PET-OMAD-S (machine-learned potential) predicts that ordered BiSe0.2S0.8 [Immm, #71] has a formation enthalpy of -0.19 eV atom⁻¹.
Stillinger-Weber (force field) gives ordered Zn0.6Hg0.4Se0.2Te0.8 [R3m, #160] (remark: without LO-TO splitting) a highest optical phonon frequency at Γ of 294 cm-1.
DFT (PBEsol) predicts that intermetallic FeAlSn [I4mm, #107] has a cell volume per atom of 15.2 Å3/atom.
PBEsol+DMFT predicts that WCoNi2Ge2 [P4mm] (on the lattice of WPdNi2Ge2) has a calculated energy band gap of 0.00 eV.
optB88-vdW predicts that Sc2Bi2Sb2S9 [Cm, #8] (remark: doubtful) has an electron band mass of 0.91 m0.
DFT (PBEsol) gives Zr2Mn6B [Fm-3m] (spins 120° order) a lattice parameter a of 7.650 Å, a ρ of 7.758 g/cm^3 and a ⟨dNN⟩ of 2.199 Å.
DFT (r2SCAN) predicts that Mg2Ge3ZnS6 [P2/m, #10] (6 GPa) has a cell volume per atom of 17.1 Å3/atom.
TPSS gives scandium indium nitride (Sc4In3N7) [I4/mmm, #139] (I4/mmm ordering, 38% unlike pairs) (remark: doubtful: it includes the strain energy of another functional's geometry) a ΔE relative to the I4mm configuration of -2.570 meV per atom.